r2SCAN gives Ba$_2$CuWO$_6$ (space group No. 139) a rms displacement along one axis at 298 K (Ba) of 0.081 Å, a rms displacement along one axis at 298 K (Cu) of 0.075 Å, a rms displacement along one axis at 298 K (W) of 0.059 Å and a rms displacement along one axis at 298 K (O) of 0.089 Å.